First-principles data

* Cu (copper) (space group Fm-3m, no. 225), (111) cleavage with Sn replacing Cu atoms at the fracture plane, 18.09 Sn per nm² or 1 per primitive cell of the plane, neutral cell, cut between atomic planes 2.06 Å apart: r2SCAN+rVV10 on r2SCAN geometries (remark: not checked against measurements) change in rigid work of separation per Sn atom relative to the pure crystal -0.65 eV, maximum traction under rigid separation (estimated at the r2SCAN peak-traction opening) 9.07 GPa, estimated change in peak cohesive stress (σ_max − σ_max,pure)/σ_max,pure at the r2SCAN peak-traction opening -62.3 %
* elementary step MoO2(HBr)(NH)Br* → MoO2(NH)Br* + HBr* on the Mo/N termination of β-Mo2N(001): rev-vdW-DF2 (remark: this method puts whole depositions too far uphill; the program warned about an electronic state) reaction energy for separately adsorbed reactants and products -0.18 eV
* reaction 6 AlH3(N(CH3)3)(g) + WCl6(g) → W(s) + 6 AlCl(g) + 6 N(CH3)3(g) + 9 H2(g): CCSD(T) with measured sublimation enthalpies Δ_rH(298 K) 3.16 eV
* gaseous BCl3(thf), name: trichloro(tetrahydrofuran)boron: CCSD(T)//ωB97X-D3(BJ) (remark: not checked against measurements) vertical ionization energy 10.36 eV, adiabatic IE 9.75 eV, adiabatic EA with rearrangement of the anion 1.58 eV, vertical detachment energy of the rearranged negative ion 4.71 eV
* single Mg-for-Ta substitution 0.6 Å deep in the N-terminated ε-TaN(10-11) slab: RPBE on rescaled rev-vdW-DF2 geometries (remark: the same calculation in rev-vdW-DF2 missed its lab check on pure metals) reaction energy ΔE for host + Mg(s) → Mg-substituted host + Ta(s) -0.08 eV, seg. energy (ref. like site at depth 3.7 Å, negative favors this site) -1.23 eV
* forward reaction of the aqueous equilibrium SiF3(Ge(SiH3)3) + H2O ⇌ SiF3(OH) + GeH(SiH3)3, undissociated molecules at 1 mol/L in pure water, no explicit solvent: PBE0-D3(BJ)/SMD//B3LYP-D4 (remark: checked against only a few measurements) change in Gibbs energy on reaction at 25 °C -80.1 kJ/mol
* cubic Y2O3 (space group #206), Mn atom occupying an Y lattice site, charge +1, spin 3/2, on the Y site with 6 O at a mean 2.28 Å, about S6 symmetry, nucleus: Y with 6 O at 2.24 to 2.37 Å, 3.44 Å from the atom with the most spin, mean of 6 alike: HSE (remark: hardly checked against measurements for such a metal; the isotropic part lacks core polarization) ⁸⁹Y principal hyperfine coupling constant (smallest in magnitude) -1.66 MHz, intermediate-magnitude principal value of the ⁸⁹Y hyperfine tensor -1.87 MHz, largest-magnitude principal value of the ⁸⁹Y hyperfine tensor -2.49 MHz
* monoclinic gallia, C_O-Fe_Ga, charge +3, spin 2, on the Ga site with 6 O at a mean 2.00 Å and the O site with 3 Ga at a mean 1.87 Å, about Cs symmetry, nucleus: O with 3 Ga at 1.93 to 2.03 Å and 1 Fe at 1.97 Å, 1.97 Å from the atom with the most spin, mean of 2 alike: PBEsol on HSE06 geometries (remark: the sign means little, as η is near 1) ¹⁷O quadrupolar coupling constant C_Q -1.47 MHz
* α-quartz silicon dioxide, Zr_Si-Zr_Si, net spin 0 μB at charge 0 and 1 μB at charge -1, in a metastable form at charge 0: HSE (remark: the same atoms are lower as another defect; the pair isn't bound at some charges; such values missed their lab check) Franck–Condon energy E_FC in final charge state 0, from the ground-state geometry of initial charge state -1 1.85 eV, Huang–Rhys factor in charge state 0, starting from the geometry of charge state -1 69, effective mode energy in charge state 0, one-dimensional 0/-1 configuration coordinate 23 meV, effective mode energy in charge state -1, one-dimensional 0/-1 configuration coordinate 29 meV, photoluminescence linewidth at 0 K for recombination of a valence-band hole with the defect in charge state -1 0.64 eV
* AlN(10-10), with one OH on each top Al and one H on each top N, Ga atom (bonded to 3 C, and to O of the surface) of intact adsorbed GaMe3, coverage 1.08 per nm²: HSE06 ΔSCF on r2SCAN+rVV10 geometries (remark: not checked against measurements; the surface is metastable, as it has a lower form) Ga 2p3/2 binding energy minus that of Ga bonded to 3 C in gaseous trimethylgallium -2.14 eV
* substrate-free 1L-WSi2N4 with one adsorbed H atom: dielectric-dependent range-separated hybrid r2SCAN (remark: such values missed their lab check) trap level E_t − E_v (-/+) 1.41 eV, trap depth E_c − E_t (-/+) 1.85 eV, vacuum-aligned ε(+1/-1) -4.39 eV
* clean RuAl(110) surface, ordered monolayer of the amine C18H39N (R-NH2 → RNH2*, R = octadecyl), 3.99 molecules per nm², 1 per cell: r2SCAN+rVV10 on rev-vdW-DF2 geometries (remark: not checked against measurements; r2SCAN+rVV10's magnetism here may be an artefact) reaction energy per molecule relative to the uncoated surface and gas-phase molecules (negative = favorable) -2.63 eV, work function of the bare surface 4.81 eV